{"compound": "Al3Sc2Y2N7", "space_group": "R-3m", "system": "ε_biax = +3.6% in the (0001) plane", "method": "PET-OMat-S (machine-learned potential)", "strain energy [meV atom⁻¹]": 37.33, "average of the two in-plane principal stresses (tension taken as positive) [GPa]": 14.21}
{"compound": "SnHfSr2O6", "space_group": "I4/m", "method": "PBE", "remark": "doubtful: it includes the strain energy of another functional's geometry", "heat of formation [eV per atom]": -2.78}
{"compound": "rock-salt hafnium carbide", "method": "PET-MAD-S 1.6 (machine-learned potential)", "remark": "without LO-TO splitting", "highest phonon wavenumber at q = 0 (without LO–TO splitting) [cm^-1]": 411}
{"compound": "Sn2HfSr3O9", "space_group": "P4/mmm", "method": "HSE06", "computed Eg [eV]": 3.24}
{"compound": "SnSi3", "space_group": "Fmm2", "method": "PET-MAD-S 1.6 (machine-learned potential)", "volume per atom [Å³/atom]": 24.8}
{"compound": "2H-silicon carbide", "space_group": "P63mc", "system": "ε_biax = -1% in the (0001) plane", "method": "r2SCAN", "strain energy [meV atom⁻¹]": 4.642, "average of the two in-plane principal stresses (tension taken as positive) [GPa]": -6.558}
{"compound": "B2NP", "space_group": "R3m", "system": "ε_biax = -2.4% in the (0001) plane", "method": "PET-OMAD-S (machine-learned potential)", "lowest zone-centre optic mode frequency (negative when imaginary) [cm^-1]": 280.5}
{"compound": "Al12Nb", "space_group": "Im-3", "method": "PBEsol", "volume per atom [Å³/atom]": 17.0}
{"compound": "MgZn5Se3Te3", "space_group": "P3m1", "system": "+3.38% shear strain between [11-20] and [0001]", "method": "HSE06@PBE", "computed Eg [eV]": 1.53}
{"compound": "ZnSc2SiO6", "space_group": "P21/c", "system": "[100]–[010] shear strain: +2.25%", "method": "HSEsol", "computed Eg [eV]": 6.23}
{"compound": "Y3AlN4", "space_group": "P3m1", "method": "PET-OMAD-S (machine-learned potential)", "elastic tensor component C44 [GPa]": 67.36, "ν_VRH": 0.391, "longitudinal acoustic velocity (polycrystalline average) [km s⁻¹]": 5.517, "vt (polycrystal) [km s⁻¹]": 2.334, "Debye temperature from elastic constants [K]": 313.2}
{"compound": "YLa3O6", "space_group": "Cm", "method": "PBEsol", "remark": "doubtful", "harmonic mean of the directional hole effective masses [m_e]": 2.192}
{"compound": "WNiAu", "space_group": "P63/mmc", "method": "PBE", "a-axis lattice constant [Å]": 4.372, "lattice constant c [Å]": 5.245}
{"compound": "InScN2", "space_group": "P4/mmm", "system": "ε_[001] = -1%, uniaxial", "method": "r2SCAN", "computed Eg [eV]": 1.00}
{"compound": "AlGa5N6", "space_group": "R3", "method": "r2SCAN+rVV10", "heat of formation [eV per atom]": -0.87}
{"compound": "CuAl5Ir", "space_group": "P-6m2", "method": "PBE", "volume per atom [Å³/atom]": 15.2}